Simulation summary

rev-vdW-DF2 predicts that NbOCl3 (P-42_1m) (+1.2% uniaxial strain along [100]) has an energy relative to the unstrained cell of 0.019 meV/atom and a uniaxial stress, positive in tension of 0.177 GPa.
CHGNet 0.3.0 (machine-learned potential) gives BaSrTi2O6 (Fm-3m) (+1.2% biaxial strain in the (110) plane) an energy relative to the unstrained cell of 3.254 meV/atom and a mean in-plane stress, positive in tension of 3.387 GPa.
GFN1-xTB (tight binding) gives InGa5P3As3 (Pm) (-4.5% uniaxial strain along [100], other dimensions held) an energy relative to the unstrained cell of 17.34 meV/atom and a uniaxial stress, positive in tension of -5.471 GPa.
SevenNet-0 (machine-learned potential) gives Hf2Zr3Ti2N7 (C2/m) (-3% uniaxial strain along [001]) an energy relative to the unstrained cell of 10.66 meV/atom and a uniaxial stress, positive in tension of -10.23 GPa.
Stillinger-Weber (force field) gives Zn2SSe (P3m1) (+0.5% biaxial strain in the (0001) plane) an energy relative to the unstrained cell of 0.432 meV/atom and a mean in-plane stress, positive in tension of 0.654 GPa.
PBEsol gives wurtzite GaN (P63mc) (-1.5% biaxial strain in the (11-20) plane) an energy relative to the unstrained cell of 6.970 meV/atom.
PET-OMAD-S (machine-learned potential) gives InGaAsSb (Pmm2) (+1.5% biaxial strain in the (001) plane) an energy relative to the unstrained cell of 2.647 meV/atom and a mean in-plane stress, positive in tension of 0.985 GPa.
r2SCAN+rVV10 predicts that 2H-MoTe2 (+0.5% uniaxial strain along [11-20]) has an energy relative to the unstrained cell of 0.203 meV/atom and a uniaxial stress, positive in tension of 0.581 GPa.
rev-vdW-DF2 gives Mo2SSeTe2 (P3m1) (+2% biaxial strain in the (0001) plane, other dimensions held) an energy relative to the unstrained cell of 10.47 meV/atom and a mean in-plane stress, positive in tension of 3.659 GPa.
PBEsol gives RuFe3C4 (R3) (-2.25% biaxial strain in the (11-20) plane) (remark: doubtful: it includes the strain energy of another functional's geometry) an energy relative to the unstrained cell of 19.76 meV/atom.
SevenNet-0 (machine-learned potential) predicts that wurtzite ZnS (-1% biaxial strain in the (0001) plane) has an energy relative to the unstrained cell of 1.770 meV/atom and a mean in-plane stress, positive in tension of -1.410 GPa.
PBEsol predicts that Ge5Si3 (Cm) (+1.5% uniaxial strain along [100]) has an energy relative to the unstrained cell of 2.245 meV/atom and a uniaxial stress, positive in tension of 2.215 GPa.
CHGNet 0.3.0 (machine-learned potential) gives La2ZnTiO6 (R-3) (-3% biaxial strain in the (0001) plane, other dimensions held) an energy relative to the unstrained cell of 26.43 meV/atom and a mean in-plane stress, positive in tension of -12.17 GPa.
PET-MAD-S 1.6 (machine-learned potential) predicts that Sc2Nb2CN3 (R-3m) (-3% biaxial strain in the (0001) plane, other dimensions held) has an energy relative to the unstrained cell of 36.41 meV/atom and a mean in-plane stress, positive in tension of -18.17 GPa.
PW91 predicts that Hg5S3Se2 (R3m) (+1% biaxial strain in the (0001) plane) has an energy relative to the unstrained cell of 1.469 meV/atom and a mean in-plane stress, positive in tension of 0.811 GPa.
r2SCAN predicts that GaAlNP (P3m1) (+1.6% biaxial strain in the (0001) plane, other dimensions held) has an energy relative to the unstrained cell of 6.558 meV/atom and a mean in-plane stress, positive in tension of 4.150 GPa.
PBEsol predicts that LiCuO2 (P3m1) (+1.8% shear strain between [11-20] and [0001]) (remark: doubtful: the cell may not be fully relaxed) has an energy relative to the unstrained cell of -0.029 meV/atom and a shear stress of -0.019 GPa.
PBEsol gives SnGeSi2O8 (P1) (+2.4% biaxial strain in the (001) plane, other dimensions held) an energy relative to the unstrained cell of 0.827 meV/atom and a mean in-plane stress, positive in tension of 0.672 GPa.
MACE-MPA-0 (machine-learned potential) predicts that MgSnCSe (R3m) (-1.6% uniaxial strain along [11-20]) has an energy relative to the unstrained cell of 1.544 meV/atom and a uniaxial stress, positive in tension of -1.458 GPa.
PET-MAD-S 1.6+D3(BJ) (machine-learned potential) gives a nanosheet of Sn2SO (-1% biaxial strain in its plane) an energy relative to the unstrained cell of 1.059 meV/atom and a mean in-plane stress, positive in tension of -0.427 N/m.
PBE+D3(BJ) predicts that 3R-GaSe (+0.8% biaxial strain in the (0001) plane) has an energy relative to the unstrained cell of 0.910 meV/atom and a mean in-plane stress, positive in tension of 0.858 GPa.
SevenNet-l3i5 (machine-learned potential) gives MoCrB4 (P6/mmm) (+1.5% uniaxial strain along [1-100]) an energy relative to the unstrained cell of 2.003 meV/atom and a uniaxial stress, positive in tension of 5.078 GPa.
rigid-ion Morse (force field) predicts that Mg3Zn2O5 (C2/m) (-1.5% uniaxial strain along [001]) has an energy relative to the unstrained cell of 1.805 meV/atom and a uniaxial stress, positive in tension of -4.101 GPa.
PET-MAD-S 1.6+D3(BJ) (machine-learned potential) gives beta-BiI (+1.2% biaxial strain in the (100) plane) an energy relative to the unstrained cell of 0.931 meV/atom and a mean in-plane stress, positive in tension of 0.313 GPa.
PBE predicts that TaNbSe5 (Cm) (+1.5% uniaxial strain along [001]) has an energy relative to the unstrained cell of 0.053 meV/atom and a uniaxial stress, positive in tension of 0.247 GPa.
PBEsol predicts that GeSi13 (Cm) (-4.5% biaxial strain in the (001) plane) has an energy relative to the unstrained cell of 50.29 meV/atom and a mean in-plane stress, positive in tension of -8.943 GPa.
MACE-MPA-0 (machine-learned potential) predicts that PdSe (P4_2/m) (-2% uniaxial strain along [100]) has an energy relative to the unstrained cell of 1.489 meV/atom and a uniaxial stress, positive in tension of -1.117 GPa.
PBE predicts that In3PAsBi (Pm) (+0.8% biaxial strain in the (001) plane) has an energy relative to the unstrained cell of 1.052 meV/atom and a mean in-plane stress, positive in tension of 0.679 GPa.
PBE predicts that CaCdF4 (R-3m) (+0.75% biaxial strain in the (10-10) plane) has an energy relative to the unstrained cell of 0.335 meV/atom and a mean in-plane stress, positive in tension of 0.857 GPa.
PBE predicts that rutile TiO2 (+1.2% uniaxial strain along [001]) has an energy relative to the unstrained cell of 1.661 meV/atom and a uniaxial stress, positive in tension of 4.245 GPa.
PBE predicts that TiV4Si3 (I4/mcm) (+3% biaxial strain in the (001) plane) has an energy relative to the unstrained cell of 28.28 meV/atom and a mean in-plane stress, positive in tension of 10.90 GPa.
SevenNet-l3i5 (machine-learned potential) predicts that quartz-type GaAsO4 (+2% biaxial strain in the (0001) plane, other dimensions held) has an energy relative to the unstrained cell of 2.522 meV/atom and a mean in-plane stress, positive in tension of 1.335 GPa.